Simulation summary

Task: estimate the r²SCAN result for the 197Au nuclear gamma resonance (NGR) spectrum of Cu-Au-Zn compound CuAu<sub>2</sub>Zn (space group P4/mmm).
Answer: quadrupolar splitting for Au -0.32 mm/s, principal EFG component V<sub>zz</sub> at the Au site -3.03 ×10²¹ V/m² and η of the EFG at Au 0.00

Q: What does r²SCAN give for Ca<sub>5</sub>Al<sub>2</sub>N<sub>4</sub> (calcium aluminum nitride) (space group Cmce)?
A: The magnetization M is 0.00 μ_B/atom.

Q: What does r²SCAN give for the Sc-Pt compound ScPt (space group Cmcm)?
A: The principal EFG component V<sub>zz</sub> at the Pt site is -18.9 ×10²¹ V/m² and the η of the EFG at Pt is 0.22.

Q: What does r2SCAN+rVV10 give for Cs<sub>2</sub>HgIn<sub>2</sub>Br<sub>6</sub> (cesium mercury indium bromide) (space group P-1)?
A: The abs(C<sub>Q</sub>) for Hg is 68.6 MHz and the highest ν<sub>NQR</sub>(Hg) is 37.2 MHz.